An O atom (bonded to 3 In at 2.12 to 2.13 Å) in amorphous In2O3 (defect-free, quenched sample 4) was studied in r2SCAN with semicore states (remark: such values missed their lab check; a learned potential made the glass), where its ¹⁷O quadrupolar coupling constant C_Q equals 2.62 MHz. Within DFT-r2SCAN, an O atom (bonded to 2 In and 2 Zn; 2.76 Å from the defect) at an O vacancy holding two H (charge 0; as two H on metals; the missing O was bonded to 1 In and 3 Zn; nearest metals Zn at 1.9 Å, In at 2.0 Å, Zn at 2.1 Å, Zn at 2.9 Å and Zn at 3.1 Å) in amorphous InGaZnO4 of low density (4.75 g/cm³) (remark: such values missed their lab check; a learned potential made the glass) is found to have a ¹⁷O quadrupolar coupling constant C_Q of 2.30 MHz and an asymmetry parameter of the nuclear quadrupole interaction of 0.51. Within HSE06 on r2SCAN geometries, an O atom (bonded to 3 Ga at 1.85 to 1.93 Å) in amorphous Ga2O3 (defect-free quenched configuration #4) (remark: such values missed their lab check; a learned potential made the glass) is found to have a ¹⁷O quadrupolar coupling constant C_Q of 4.62 MHz. An O atom (bonded to 3 In and 1 Zn at 1.88 to 2.48 Å) in amorphous multicomponent oxide with In, Ga and Zn cations in a mole ratio of 1:1:2 (defect-free quenched configuration #2) was studied in LAK on r2SCAN geometries (remark: such values missed their lab check; a learned potential made the glass), where its ¹⁷O quadrupolar coupling constant C_Q equals 3.63 MHz. An O atom (bonded to 3 Ga; 2.90 Å from the defect) at interstitial H (charge -1; as H on metal; nearest metals Ga at 1.6 Å, Ga at 2.6 Å, Ga at 3.1 Å, Ga at 3.2 Å and Ga at 3.3 Å) in amorphous oxide of In and Ga in the atomic ratio 1:5 was studied in DFT-r2SCAN (remark: such values missed their lab check; a learned potential made the glass; usually not the lowest form at this charge), where its ¹⁷O quadrupolar coupling constant C_Q equals 4.58 MHz and its asymmetry parameter of the nuclear quadrupole interaction equals 0.25. Within LAK on r2SCAN geometries, an O atom (bonded to 3 In and 1 Ga; 3.86 Å from the defect) at an O vacancy (charge +2; the missing O was bonded to 2 In and 2 Zn; nearest metals In at 2.5 Å, Zn at 2.6 Å, Zn at 2.6 Å, Zn at 2.6 Å and In at 2.7 Å) in amorphous multicomponent oxide with In, Ga and Zn cations in a mole ratio of 5:1:6 (remark: such values missed their lab check; a learned potential made the glass; the sign means little, as η is near 1) is found to have a ¹⁷O quadrupolar coupling constant C_Q of -1.91 MHz. An O atom (bonded to 2 In and 1 Ga; 3.71 Å from the defect) at an O vacancy (charge +2; the missing O was bonded to 2 In and 2 Zn; nearest metals Zn at 2.3 Å, In at 2.5 Å, Zn at 2.6 Å, In at 3.1 Å and In at 3.3 Å) in amorphous multicomponent oxide with In, Ga and Zn cations in a mole ratio of 4:2:3 was studied in LAK on r2SCAN geometries (remark: such values missed their lab check; a learned potential made the glass; the sign means little, as η is near 1), where its ¹⁷O quadrupolar coupling constant C_Q equals -3.00 MHz. Within HSE06 on r2SCAN geometries, an O atom (bonded to 2 In and 1 Zn; 3.39 Å from the defect) (the higher in coupling of 2 such) at an O vacancy (charge +2; the missing O was bonded to 4 In; nearest metals In at 2.1 Å, In at 2.2 Å, In at 2.6 Å, In at 2.9 Å and In at 3.5 Å) in amorphous multicomponent oxide with In, Ga and Zn cations in a mole ratio of 2:1:1 (remark: such values missed their lab check; a learned potential made the glass) is found to have a ¹⁷O quadrupolar coupling constant C_Q of 5.90 MHz. An O atom (bonded to 3 In and 1 Zn at 1.93 to 2.28 Å) (the lower in coupling of 2 such) in amorphous In-Ga-Zn oxide (In:Ga:Zn = 5:1:3) (defect-free, quenched sample 1) was studied in HSE06 on r2SCAN geometries (remark: such values missed their lab check; a learned potential made the glass), where its ¹⁷O quadrupolar coupling constant C_Q equals 1.33 MHz. Within HSE06 on r2SCAN geometries, an O atom (bonded to 4 Zn; 2.87 Å from the defect) at an O vacancy holding one H (charge -1; as H on metal; the missing O was bonded to 1 In, 2 Ga and 1 Zn; nearest metals Ga at 1.7 Å, Ga at 1.7 Å, Zn at 1.9 Å, In at 2.6 Å and Ga at 3.2 Å) in amorphous In-Ga-Zn oxide (In:Ga:Zn = 1:3:6) (remark: such values missed their lab check; a learned potential made the glass; metals trap two of the electrons, and in HSE06 such forms are almost never as stable as charge +1) is found to have a ¹⁷O quadrupolar coupling constant C_Q of -1.18 MHz. Within HSE06 on r2SCAN geometries, an O atom (bonded to 2 Ga and 1 Zn; 2.31 Å from the defect) at an O vacancy (charge 0; the missing O was bonded to 1 In and 3 Ga; nearest metals In at 1.8 Å, Ga at 2.0 Å, Ga at 2.3 Å, Ga at 2.3 Å and Zn at 3.5 Å) in amorphous multicomponent oxide with In, Ga and Zn cations in a mole ratio of 2:3:1 (remark: such values missed their lab check; a learned potential made the glass) is found to have a ¹⁷O quadrupolar coupling constant C_Q of 5.47 MHz. An O atom (bonded to 3 In; 2.93 Å from the defect) at an O vacancy (charge +2; the missing O was bonded to 2 In and 1 Ga; nearest metals Ga at 1.8 Å, In at 2.5 Å, In at 2.6 Å, In at 2.9 Å and In at 3.4 Å) in amorphous oxide of In and Ga in the atomic ratio 2:1 was studied in HSE06 on r2SCAN geometries (remark: such values missed their lab check; a learned potential made the glass; includes a lasting rearrangement of the glass), where its ¹⁷O quadrupolar coupling constant C_Q equals -4.49 MHz.